Calculated properties

Al4Co3Cu2Nb3 [C222, #21]; DFT-PBEsol; magnetic moment per atom: 0.20 μ_B/atom
Bi2GdY [R-3m, #166], at the lattice parameters of GdYSb2; DFT-PBE; magnetic moment per atom: 1.74 μ_B/atom
O4TiV [I-4m2, #119], under biaxial strain of -3% in the (110) plane; DFT-PBE; magnetic moment per atom: 0.16 μ_B/atom
AsCoRh [P-62m, #189], at p = 6 GPa; DFT-PBEsol; magnetic moment per atom: 0.37 μ_B/atom